Computed values

Calculations on an O atom (bonded to 2 Ga and 1 Zn; 3.60 Å from the defect) at interstitial H (charge -1; as a hydroxyl; nearest metals Ga at 2.5 Å, Ga at 2.6 Å, Zn at 2.6 Å, Ga at 2.8 Å and Zn at 2.9 Å) in a-InGaZnO4 model prepared by cooling at 270 K/ps with LAK on r2SCAN geometries (remark: such values missed their lab check; a learned potential made the glass; it may ionize in a larger cell; metals trap two of the electrons, and in HSE06 such forms are almost never as stable as charge +1; the sign means little, as η is near 1) yield a ¹⁷O quadrupolar coupling constant C_Q of 3.59 MHz.